First-principles data

We ran PBEsol on Na6SiTe (No. 47) and found that its D(E) averaged from about 0.2 eV below to about 0.2 eV above E_F is 0.266 states/eV per atom.